Simulation summary

r2SCAN predicts that Ti4V3 (P21/m) has a maximum local magnetic moment of 2.06 Bohr magnetons, a spontaneous magnetization of 0.00 T and an abs((N_↑ − N_↓)/(N_↑ + N_↓)) at E_F of 0.00 %.
r2SCAN gives a RhSrP(210) slab (P213) a surface energy per unit area of 1.1 J m-2.